Calculated properties

zinc-blende gallium arsenide, Ga-site C (C_Ga), in the q = -1 charge state | HSE (remark: from a small supercell, whose images affect the defect strongly; the force constants are rough) | harmonic carbon–arsenic stretch constant for the 4 closest arsenic atoms 3.1 eV/Å²